DFT results

We ran r2SCAN on the (0 0 1) surface of Ca4Ni2Zn3 in C2/m, no. 12 (top layer Ca, then Zn) and found that its surface relaxation Δz of the outer Ca atoms (relative to the slab center, outward positive) is 0.01 angstrom.